formula	symmetry	case	method	lowest zone-center optical phonon frequency (negative if imaginary) [1/cm]
WPt$_{2}$Cu	P4/mmm	(100) plane strained biaxially by -0.75%	r2SCAN meta-GGA	100.7
NaHgSbSe$_{4}$	I$\bar{4}$	-	HSE06 hybrid DFT	26.12
ThCr2Si2-type BaRh$_{2}$As$_{2}$	I4/mmm	-	HISS	84.62
RuIn$_{3}$	P4$_{2}$/mnm	(110) plane strained biaxially by +2%	GGA-PBEsol	44.88